Crystal, Case, Method, Remark, Result
bare W(110), "reaction WF6 → WF5* + F* at a full inhibitor layer of bis(dimethylamino)dimethylsilane (bound by SiMe2(NMe2)2 → SiC4H12N* + C2H6N*; 1.3 per nm²), 1.48 nm² cell", r2SCAN+rVV10, "not checked against measurements; the inhibitors move aside, over an unknown barrier; the top may be a constrained point on the way into the layer", "ΔETS (vs. separated reactants) 0.27 eV; change in transition-state energy on inhibition, inhibited minus uninhibited, most favourable site on each surface 2.37 eV"
amorphous HfO2 surface with an OH density of 6.7 nm⁻², "reaction O-H* + LaCp3 → O-La(C5H5)2* + CpH (LaCp3 = tris(cyclopentadienyl)lanthanum) at a full inhibitor layer of (dimethylamino)trimethylsilane (bound by SiMe3(NMe2) + H* → SiC3H9* + C2H7N; 2.5 per nm²), A = 1.19 nm² per cell", rev-vdW-DF2//r2SCAN+rVV10, not checked against measurements; one patch of a glass that a learned potential made, "ΔETS (vs. separated reactants) 1.26 eV; activation energy from the adsorbed state 2.20 eV; change in transition-state energy on inhibition, inhibited minus uninhibited, most favourable site on each surface 2.14 eV; reaction energy with the products still adsorbed, referenced to the separated reactants 0.89 eV; net reaction energy with reactants and products at infinite separation 0.01 eV"
clean Ru(0001), "reaction Ru(EtCp)2 → C14H17Ru* + H* (by C-H scission; Ru(EtCp)2 = bis(ethylcyclopentadienyl)ruthenium) at a full inhibitor layer of (dimethylamino)dimethyl(octyl)silane (bound by SiMe2(nOct)(NMe2) → SiC12H28N* + ½ H2; 1.9 per nm²), less one molecule per cell,, A = 1.57 nm² per cell", rev-vdW-DF2//r2SCAN+rVV10, not checked against measurements; the reference layer relaxed to a lower form, "ΔETS (vs. separated reactants) -0.02 eV; activation energy from the adsorbed state 1.04 eV; change in transition-state energy on inhibition, inhibited minus uninhibited, most favourable site on each surface 1.82 eV; reaction energy with the products still adsorbed, referenced to the separated reactants -0.85 eV"
bare Cu(111), "reaction [C4H9S]* + Hf(MeCp)2Me2 → Me* + [C4H9S]Hf(MeCp)2Me (Hf(MeCp)2Me2 = dimethylbis(methylcyclopentadienyl)hafnium) at a full inhibitor layer of butanethiol (bound by BuSH → C4H9S* + ½ H2; 6.1 per nm²), less one molecule per cell,, 1.48 nm² cell", r2SCAN+rVV10, "not checked against measurements; an inhibitor lifts off the surface, over an unknown barrier; from a constrained structure, not a true saddle", ΔETS (vs. separated reactants) 3.50 eV; activation energy from the adsorbed state 4.17 eV
wurtzite CoO(0001) with 5.7 bridging OH per nm² (a model of cobalt's native oxide), "reaction Ru(tmm)(CO)3 → Ru(tmm)(CO)2* + CO (Ru(tmm)(CO)3 = tricarbonyl(trimethylenemethane)ruthenium) at a full inhibitor layer of butanethiol (bound by BuSH + OH* → C4H9S* + H2O; 5.7 per nm²), less one molecule per cell,, 1.40 nm² cell", r2SCAN+rVV10, not checked against measurements; a higher saddle may lie on the way, "ΔETS (vs. separated reactants) 2.67 eV; activation energy from the adsorbed state 3.17 eV; change in transition-state energy on inhibition, inhibited minus uninhibited, most favourable site on each surface 1.98 eV"
"bare cubic TaN(100), distorted", "reaction Ru(acac)3 → C15H20O6Ru* + H* (by C-H scission, on the surface's metal atoms; Ru(acac)3 = tris(acetylacetonato)ruthenium), 1.54 nm² cell", RPBE//r2SCAN+rVV10, r2SCAN+rVV10 missed its lab check on barriers; a structure isn't fully relaxed; crowded by its periodic images; its electronic state is in doubt; the ideal slab's distortion is peculiar to this cell, ΔETS (vs. separated reactants) -0.75 eV
clean (100) surface of TiN, "reaction Mo(CO)6 → Mo(CO)5* + CO* at a full inhibitor layer of butylphosphonic acid (bound by BuPO3H2 → PC4H10O3* + ½ H2; 5.6 per nm²), less one molecule per cell,, A = 1.78 nm² per cell", optB88-vdW//r2SCAN+rVV10, "not checked against measurements; a surface atom is drawn up, over an unknown barrier; from a constrained structure, not a true saddle", "ΔETS (vs. separated reactants) 5.32 eV; change in transition-state energy on inhibition, inhibited minus uninhibited, most favourable site on each surface 6.14 eV"
amorphous SiO2 with 4.1 OH per nm², "reaction O-H* + NiCp2 → O-Ni(C5H5)* + CpH (NiCp2 = bis(cyclopentadienyl)nickel), 1.45 nm² cell", optB88-vdW//r2SCAN+rVV10, r2SCAN+rVV10 missed its lab check on barriers; one patch of a glass that a learned potential made; the reference surface relaxed to a lower form; the slab has a lower form, ΔETS (vs. separated reactants) 0.00 eV
clean Co(0001), "reaction CoCp(CO)2 → Co(C5H5)(CO)* + CO* (CoCp(CO)2 = dicarbonyl(cyclopentadienyl)cobalt) at a full inhibitor layer of (dimethylamino)trimethylsilane (bound by SiMe3(NMe2) → SiC5H14N* + ½ H2; 2.0 per nm²), less one molecule per cell,, A = 1.47 nm² per cell", optB88-vdW//r2SCAN+rVV10, not checked against measurements, "ΔETS (vs. separated reactants) -2.57 eV; activation energy from the adsorbed state 0.14 eV; change in transition-state energy on inhibition, inhibited minus uninhibited, most favourable site on each surface -0.24 eV; reaction energy with the products still adsorbed, referenced to the separated reactants -2.92 eV"
amorphous MoO3 with 4.1 × 10¹⁴ OH/cm² (model of Mo native oxide), "reaction O-[C4H12NSi]* + MoO2Cl2 → O-MoOCl2(O[C4H12NSi])* at a full inhibitor layer of bis(dimethylamino)dimethylsilane (bound by SiMe2(NMe2)2 + H* → SiC4H12N* + C2H7N; 2.0 per nm²), A = 1.46 nm² per cell", HSE06-D3(BJ)//r2SCAN+rVV10, not checked against measurements; one patch of a glass that a learned potential made, "ΔETS (vs. separated reactants) 1.10 eV; activation energy from the adsorbed state 1.86 eV; reaction energy with the products still adsorbed, referenced to the separated reactants -0.46 eV"
hexagonal La2O3(0001) surface with a hydroxyl density of 10.0 OH/nm², "reaction O-H* + Hf(NMe2)4 → O-Hf(NMe2)3* + HNMe2 (Hf(NMe2)4 = tetrakis(dimethylamido)hafnium) at a full inhibitor layer of butanethiol (bound by BuSH + OH* → C4H9S* + H2O; 5.8 per nm²), A = 1.20 nm² per cell", HSE06-D3(BJ)//r2SCAN+rVV10, "not checked against measurements; from a constrained structure, not a true saddle; the slab has a lower form; the surface has many forms, and lower ones may exist", "ΔETS (vs. separated reactants) 9.87 eV; activation energy from the adsorbed state 10.48 eV; change in transition-state energy on inhibition, inhibited minus uninhibited, most favourable site on each surface 11.79 eV"
amorphous Al2O3 with 7.2 OH per nm², "reaction O-H* + Si3H8 → O-SiH(SiH3)2* + H2, 1.11 nm² cell", rev-vdW-DF2//r2SCAN+rVV10, r2SCAN+rVV10 missed its lab check on barriers; a higher saddle may lie on the way; an unconfirmed saddle; one patch of a glass that a learned potential made; other bonds change too; the slab has a lower form, ΔETS (vs. separated reactants) 0.43 eV